Simulation summary

Formula & Symmetry & Case & Functional & Remark & Result \\
\hline
C6H16Al2Cl4N2 & P-1 & at 1 GPa & rVV10 & without LO-TO splitting & top zone-centre optical mode 3057 1/cm \\
C16H12N8Se2 & P-1 & at 4.5 GPa & r2SCAN+D3(BJ) & - & average volume per atom 8.8 Å3/atom \\